When CH$_{3}$Cl* dissociation to CH$_{3}$* + Cl* at the (111) surface of nickel is calculated with optB88-vdW//rev-vdW-DF2 (remark: the same calculation in rev-vdW-DF2 missed its lab check), the activation barrier from the adsorbed reactant is 0.57 eV and the energy of the transition state relative to the gas-phase reactant is 0.05 eV.
We ran rev-vdW-DF2 on an ordered monolayer of the carboxylic acid C19H38O2 (R-COOH → RCOO* + H*, R = octadecyl, H* on a surface anion) on Al$_{2}$O$_{3}$(0001) (α phase, clean surface) (5.11 × 10¹⁴ molecules/cm², 1 per cell) (remark: not checked against measurements) and found that its reaction energy per molecule (from the uncoated surface and the gas, negative if favourable) is -3.51 eV and its reaction energy per area (from the uncoated surface and the gas, negative if favourable) is -17.9 eV/nm².
We ran LAK on r²SCAN geometries on an O atom (bonded to 3 In; to 3 In and 1 Zn without the defect; 1.86 Å from the defect) at an O vacancy holding two H (charge +2; as one H on metal and a hydroxyl; the missing O was bonded to 1 In, 1 Ga and 2 Zn; nearest metals Ga at 1.8 Å, Zn at 2.1 Å, In at 2.3 Å, Zn at 2.5 Å and Zn at 3.3 Å) in amorphous InGaZnO4 (cooled at 270 K/ps) (remark: such values missed their lab check; a learned potential made the glass) and found that its quadrupole coupling C_Q of ¹⁷O is 3.89 MHz.
We ran harmonic transition-state theory on r²SCAN+rVV10//rev-vdW-DF2 on SiC* → C* + Si* on Ru(0001) (remark: the same calculation in rev-vdW-DF2 missed its lab check on barriers) and found that its log10 of the forward rate constant in s⁻¹ (200 °C) is 8.7, its log10 of the forward rate constant in s⁻¹ (300 °C) is 9.4, its log10 of the forward rate constant in s⁻¹ (400 °C) is 9.8 and its log10 of the backward rate constant in s⁻¹ (300 °C, per site at unit coverages) is 5.8.
When Pca21-phase HfO$_{2}$ in which Ce fills adjacent cation planes normal to a in turn, on 12.5% of the cation sites (at zero stress, Hf$_{28}$Ce$_{4}$O$_{64}$ supercell without domain walls, tensor axes: 1 long axis, 3 along P (P = 0 in fluorite)) is calculated with DFT-PBEsol (remark: not checked against measurements), the piezoelectric constant d33 is -3.3 pm/V, the piezoelectric constant d31 is -2.2 pm/V, the piezoelectric constant d32 is -2.3 pm/V, the piezoelectric constant d15 is -2.2 pm/V, the piezoelectric constant d24 is 7.9 pm/V and the piezoelectric constant d33,f of a clamped film (along c) is -4.79 pm/V.
When the gas-phase dissociative ionization e⁻ + Hmmp → mmp⁺ (rearranged) + H + 2 e⁻ (parent molecule: 1-methoxy-2-methyl-2-propanol, mmp: 1-methoxy-2-methyl-2-propoxyl radical) is calculated with ωB97M-V//ωB97X-D3(BJ), the thermochemical threshold energy at 0 K is 9.95 eV.
When the reaction Hf* + 4 F* + NH3(g) → Hf vacancy + HfF4(NH3)(g) at a top Hf atom (originally bonded to 6 F) on amorphous HfF4 (1.39 nm² cell) is calculated with r²SCAN+rVV10 (remark: not checked against measurements; one site of one small amorphous model), the overall reaction energy per atom removed is 1.87 eV.
We ran transition-state theory on PBE0-D3(BJ) on the gas-phase reaction PbH4 → PbH2 + H2 (remark: not checked against measurements) and found that its log10 of the high-pressure rate constant in s⁻¹ (200 °C) is -3.6, its log10 of the high-pressure rate constant in s⁻¹ (300 °C) is -0.4 and its log10 of the high-pressure rate constant in s⁻¹ (400 °C) is 1.8.